Simulation summary

Q: What does RPBE ΔSCF on r2SCAN+rVV10 geometries give for a surface Ti atom (bonded to 8 Si, and to O and C of the adsorbate; 0.1 Å above the adsorbate-free surface's top heavy atom) beside reacted Co(CO)3(NO) (split into C3CoO3 (on Si and Ti), N (on Si and Ti) and O (on Si and Ti)) on bare C54-TiSi2(001) (coverage 0.64 per nm²) (remark: its lab check passed, but had no case like this; the thin slab distorts; the surface is metastable, as it has a lower form; its calibration, in a metal, may not carry over; other products may be lower)?
A: The Ti 2p3/2 core-level binding energy (CLBE, Fermi-level reference, aligned to one measured peak) is 454.03 eV.

Q: What does PBEsol ΔSCF on r2SCAN+rVV10 geometries give for a surface Ti atom (bonded to 5 N, and to S of the adsorbate; 0.1 Å below the adsorbate-free surface's top heavy atom) beside intact adsorbed SO2 on bare TiN(100) (coverage 0.86 per nm²) (remark: its lab check passed, but had no case like this; its calibration, in a metal, may not carry over)?
A: The Ti 2p3/2 core-level binding energy (CLBE, Fermi-level reference, aligned to one measured peak) is 454.74 eV.

Q: What does PBEsol ΔSCF on r2SCAN+rVV10 geometries give for a surface Ti atom (bonded to 5 O, and to N of the adsorbate; 1.6 Å below the adsorbate-free surface's top heavy atom) beside intact adsorbed BuNH2 on hydroxylated anatase TiO2(001), with 4.7 terminal OH per nm² (coverage 0.78 per nm²) (remark: the real surface's full reconstruction is left out; its calibration, in a metal, may not carry over; at best metastable, as a reacted form is lower; less sure for a transition metal in a compound)?
A: The Ti 2p3/2 binding energy (referenced to the vacuum level of the adsorbate-free surface, calibrated to one measured line) is 462.91 eV.

Q: What does RPBE ΔSCF on r2SCAN+rVV10 geometries give for a Ti atom (bonded to 4 N) of intact adsorbed Ti(NMe2)4 on clean W(110) (coverage 0.88 per nm²) (remark: its lab check passed, but had no case like this; its calibration, in a metal, may not carry over; at best metastable, as a reacted form is lower; less sure for a transition metal in a compound)?
A: The Ti 2p3/2 core-level binding energy (CLBE, Fermi-level reference, aligned to one measured peak) is 454.73 eV.

Q: What does LAK ΔSCF on r2SCAN geometries give for a Ti atom (bonded to 2 C at 2.02 Å, 1 F at 2.14 Å and 2 Al at 2.77 to 2.88 Å; bonded to the added F; 2.1 Å into the electrode from the electrode's other outer plane) at interstitial F (4.1 Å into the electrode from the electrode's outer plane) in a stack of Ti<sub>3</sub>AlC–monoclinic HfO<sub>2</sub>–Ti<sub>3</sub>AlC junction with all three layers (001)-oriented (remark: atoms' shifts narrowly missed their lab check; one small model of the interface; the stack's own moments are left out)?
A: The Ti 2p3/2 XPS peak position in binding energy (E<sub>F</sub> = 0, calibrated to one measured peak) is 454.19 eV and the ΔE<sub>B</sub>(Ti 2p) relative to the electrode-interior average without the defect is 0.07 eV.

Q: What does LAK ΔSCF on r2SCAN geometries give for a Ti atom (bonded to 5 N at 1.93 to 2.16 Å and 1 F at 2.45 Å; bonded to the added F; 2.2 Å into the electrode from the electrode's outer plane) at interstitial F (2.4 Å into the electrode from the electrode's outer plane) in a stack of monoclinic ZrO<sub>2</sub>(010) sandwiched between TiN(001) electrodes with an excess of 5.5 O atoms/nm² (remark: atoms' shifts narrowly missed their lab check; one small model of the interface; includes a wider rearrangement of the stack; atoms move off their sites)?
A: The Ti 2p3/2 XPS peak position in binding energy (E<sub>F</sub> = 0, calibrated to one measured peak) is 454.97 eV and the ΔE<sub>B</sub>(Ti 2p) relative to the electrode-interior average without the defect is 0.06 eV.